We ran r²SCAN on a Zn atom (bonded to 4 O at 1.94 to 2.01 Å) in amorphous InGaZnO4 (cooled at 270 K/ps) (defect-free, quenched sample 5) (remark: such values missed their lab check; a learned potential made the glass) and found that its ⁶⁷Zn NQCC (C_Q) is 17.9 MHz and its ηQ is 0.37.

We ran transition-state theory on r²SCAN+rVV10 on the reaction O-H* + Mo(NMe2)4 → O-Mo(NMe2)3* + HNMe2 (Mo(NMe2)4 = tetrakis(dimethylamido)molybdenum) on methylated amorphous SiO2 with 2.8 Si-CH3/nm² and 1.4 OH/nm² (model of SiOCH) (1.45 nm² cell, gas at 10 Pa) (remark: this method missed its lab check on sticking probabilities; one patch of a glass that a learned potential made; the slab may have a lower form) and found that its activation energy for reaction out of the adsorbed state from the Arrhenius equation at 250 °C is 0.05 eV, its log10 of the pre-exponential factor for the reaction from the adsorbed state in s⁻¹ at 250 °C is 12.1, its log k (base 10, k in s⁻¹) for the surface reaction from the adsorbed state at 250 °C is 11.6 and its log10 of the reaction probability at 250 °C is 0.0.